DFT results

formula	space group	case	method	V/N [Å^3/atom]
BiGaO$_{3}$	Cm, #8	-	HSE06	13
SrLaI$_{5}$	C2/c, #15	-	r2SCAN	40
CdSiN$_{2}$	I$\bar{4}$2d, #122	P = 10 GPa	PBEsol	11
BaGa	C2/m	-	PBEsol	37
Rb$_{2}$CsTcO$_{4}$	I$\bar{4}$, #82	-	PBEsol	22
BaSrCa2Cu	P4/mmm	-	rMS-RPBEl	45
Sc$_{2}$S$_{3}$	R$\bar{3}$c, #167	(11$\bar{2}$0)-plane biaxial strain: +0.8%	r²SCAN+rVV10	21
Ge2C	I-4m2	-	PBEsol	15